Computed values

Q: What does r2SCAN give for Ag$_2$CdGeTe$_4$ (space group I$\bar{4}$)?
A: The formation enthalpy is -0.2 eV atom⁻¹.

Task: estimate the MACE-MPA-0 (machine-learned potential) result for PtSO$_4$ (space group I$\bar{4}$).
Answer: lowest q = 0 optical phonon frequency ν$_{opt}$ (minus sign if imaginary) 119.9 cm⁻¹

Q: What does vdW-DF-cx give for Sn$_2$S$_3$Se (space group Pm)?
A: The theoretical smallest valence-to-conduction band gap at the same k-point is 1.004 eV.

Q: What does PET-OMAD-S (machine-learned potential) give for La2ScSi2 (space group Immm) (remark: without LO-TO splitting)?
A: The highest optical phonon frequency at Γ is 332 cm⁻¹.